First-principles data

[DFT-HSE06] YNaSe2 (#164): atomic volume = 26.0 Å^3/atom
[MEAM (force field)] Pd5Co (#189), under biaxial strain of +1.5% in the (10-10) plane: softest optical mode frequency at q = 0 (negative if unstable) = 103.9 cm⁻¹
[DFT-PBEsol] Ga6PAs4Sb (P3m1): softest optical mode frequency at q = 0 (negative if unstable) = 33.60 cm⁻¹, average κL at 300 K = 18.91 W/m·K, basal-plane (⊥ c) lattice thermal conductivity at T = 300 K = 22.16 W/m·K, average lattice thermal conductivity of the isotopically pure crystal at 300 K = 19.26 W/m·K
[evGW@r2SCAN] AgNaF6 (#148), uniaxial [1-100] strain of +1%: calculated smallest direct gap = 6.808 eV
[DFT-HSE06] Cu2AlNi (#119): softest optical mode frequency at q = 0 (negative if unstable) = 155.1 cm⁻¹
[DFT-PBEsol] ZnBeTe2 (#156): formation enthalpy = -0.34 eV per atom
[GFN1-xTB (tight binding)] Ga3AlPBiAs2 (Pm): VRH shear modulus G = 21.55 GPa, Young's modulus E in the Hill approximation = 56.73 GPa, highest Γ-point phonon frequency of the simulation cell = 317.2 cm⁻¹, isotropic Poisson ratio (VRH) = 0.317, polycrystalline P-wave velocity = 4.018 km s⁻¹, polycrystalline shear wave velocity = 2.082 km s⁻¹
[DFT-HSE06] K2Ca2BiAs (P4mm): calculated Eg = 1.57 eV